First-principles data

1. Cd(OH)2 [Pna21]: r2SCAN+D3 formation energy -1.15 eV per atom; vs observed: Cd(OH)2 (P-3m1): formation enthalpy = -133.26 kcal/mol (298 K)
2. TlNaPo [Pnma]: r2SCAN+rVV10 formation energy -0.59 eV per atom